DFT results

CoMn$_3$ [P6$_3$/mmc] was studied in HSE06 (remark: doubtful: a missing or small moment may come from starting with too little spin, or none), where its frequency of the lowest Γ-point optical mode (negative values denote imaginary frequencies) equals -340.2 cm⁻¹.
Within PBEsol, mohite (SnCu$_2$S$_3$) (uniaxial [001] strain of +0.5%) is found to have a frequency of the lowest Γ-point optical mode (negative values denote imaginary frequencies) of 55.94 cm⁻¹.
Within rVV10, Bi$_4$S$_3$OCl$_4$ [P3m1] is found to have a frequency of the lowest Γ-point optical mode (negative values denote imaginary frequencies) of 40.87 cm⁻¹.
Within HSE06, AgLi$_2$Y$_3$ [P4/mmm] is found to have a frequency of the lowest Γ-point optical mode (negative values denote imaginary frequencies) of 66.14 cm⁻¹.
Zn$_5$MgTe$_6$ [P3m1] ((10$\bar{1}$0) in-plane biaxial strain of +1.6%, no out-of-plane cell relaxation) was studied in PBEsol, where its frequency of the lowest Γ-point optical mode (negative values denote imaginary frequencies) equals 23.08 cm⁻¹.
V2MoCr [F-43m] was studied in MACE-MPA-0 (machine-learned potential), where its frequency of the lowest Γ-point optical mode (negative values denote imaginary frequencies) equals 250.5 cm⁻¹.
CdInCsBr$_6$ [P312] was studied in MACE-MPA-0 (machine-learned potential), where its frequency of the lowest Γ-point optical mode (negative values denote imaginary frequencies) equals 34.98 cm⁻¹.
Within PBEsol, MoHfCN [P31m] is found to have a frequency of the lowest Γ-point optical mode (negative values denote imaginary frequencies) of 116.9 cm⁻¹, a ρ$_{ab}$ (phonon-limited, 300 K) of 114.0 micro-ohm cm, a phonon contribution to the c-axis resistivity at 300 K of 92.73 micro-ohm cm, an electron-phonon coupling constant λ of 0.912 and a mean free path of electrons at 300 K of 1.982 nm.